According to r2SCAN+U+rVV10, the (101) surface of WOF4 [I4/m] has a surface energy of 0.05 J/m². According to DFT (r2SCAN), the (121) facet of GaO (gallium oxide) [No. 44] has a surface energy of 1.14 J/m². According to r2SCAN+U, the (100) facet of KFePtO4 (potassium iron platinum oxide) [No. 13] has a surface energy of 0.44 J/m². According to r2SCAN+rVV10, a Hf3TeS5(0001) slab [No. 157] has a surface energy of 0.13 J/m². At the DFT (r2SCAN) level, a monoclinic AlNbO4(010) slab shows a surface energy of 1.05 J/m². At the DFT (r2SCAN) level, an Y2CS(0001) slab [No. 194] shows a surface energy of 1.49 J/m². According to DFT (r2SCAN), the (110) surface of Ti4ON4 [I4/m] has a surface energy of 1.64 J/m². At the r2SCAN+rVV10 level, the (211) surface of BaSnO2S [P4/mmm] (remark: perhaps lowered by a distortion) shows a surface energy of 0.46 J/m². At the r2SCAN+rVV10 level, the (001) facet of SiO(SeO3) [No. 62] shows a surface energy of 0.41 J/m². At the DFT (r2SCAN) level, a Sc7Sb9S24(1-10) slab [No. 1] shows a surface energy of 0.45 J/m². At the r2SCAN+rVV10 level, a layered LiNbO2(0001) slab shows a surface energy of 1.35 J/m². According to DFT (r2SCAN), the (10-11) facet of CoTe (cobalt telluride) [No. 194] has a surface energy of 0.47 J/m². According to r2SCAN+U, the (01-3) facet of Lu7BiMo4O24 (lutetium bismuth molybdenum oxide) [No. 1] has a surface energy of 0.84 J/m². At the DFT (r2SCAN) level, the (101) surface of La12Ni5Bi [Immm] (no spin) shows a surface energy of 0.84 J/m². According to DFT (r2SCAN), the (10-10) facet of CaMg4SnBi2 intermetallic [No. 194] has a surface energy of 0.49 J/m². At the r2SCAN+rVV10 level, the (101) facet of Sn2Se3 (tin selenide) [No. 62] shows a surface energy of 0.27 J/m². At the r2SCAN+U level, a breathing pyrochlore LiGaCr4O8(100) slab shows a surface energy of 1.27 J/m². At the DFT (r2SCAN) level, the (010) facet of ZnBeS2 (zinc beryllium sulfide) [No. 8] shows a surface energy of 0.56 J/m². According to DFT (r2SCAN), the (001) surface of HoScNi [Pnma] (no spin) has a surface energy of 1.23 J/m². At the DFT (r2SCAN) level, a Zn4B6O12Se(211) slab [No. 217] shows a surface energy of 1.16 J/m². According to DFT (r2SCAN), the (211) facet of Zr3GaN (zirconium gallium nitride) [No. 221] has a surface energy of 1.68 J/m². According to r2SCAN+rVV10, a K3Mo2O7Br(21-30) slab [No. 194] (remark: perhaps lowered by a distortion) has a surface energy of 0.21 J/m². In the lab, WC (P-6m2) shows a mean surface energy of 2.8 J/m². At the DFT (r2SCAN) level, a hexagonal WC(30-31) slab [No. 187] shows a surface energy of 4.00 J/m². According to DFT (r2SCAN), a B20 MnSi(111) slab [No. 198] has a surface energy of 2.07 J/m². According to DFT (PBEsol), the (100) surface of AuGa [Pnma] has a surface energy of 1.01 J/m². At the DFT (r2SCAN) level, the (02-21) facet of BaFe3PtSb12 (barium iron platinum antimonide) [No. 148] (spin-unpolarized) shows a surface energy of 0.93 J/m². At the DFT (r2SCAN) level, the (331) surface of Mg2Si [Fm-3m] shows a surface energy of 0.85 J/m². At the DFT (r2SCAN) level, the (011) facet of Sc2S3 (scandium sulfide) [No. 71] shows a surface energy of 0.42 J/m². According to r2SCAN+rVV10, an InSbTe(201) slab [No. 62] (remark: may be polar) has a surface energy of 0.50 J/m². According to r2SCAN+rVV10, the (111) surface of Cs2Te3 [Cmc21] has a surface energy of 0.24 J/m². According to DFT (r2SCAN), the (10-11) facet of Hf5Al3N (hafnium aluminum nitride) [No. 193] has a surface energy of 2.08 J/m². At the DFT (r2SCAN) level, an YHF2(110) slab [No. 225] (remark: perhaps lowered by a distortion) shows a surface energy of 0.74 J/m².